gaseous GeCpCl3⁺, doublet, cation of: trichloro(cyclopentadienyl)germane | ωB97X-D3(BJ) | largest Cl–Ge–Cp(centroid) angle 117 °